Simulation summary

Within DFT-r2SCAN, Y2SI [R-3m] is found to have a density of 5.38 g/cm³, an energy above competing phases of 185 meV/atom, a cohesive energy of 4.65 eV/atom and a states at Fermi level of 0.78 per eV per atom. NiCoSi4 [R-3m] was studied in DFT-r2SCAN, where its resistivity at 300 K equals 7 μΩ cm.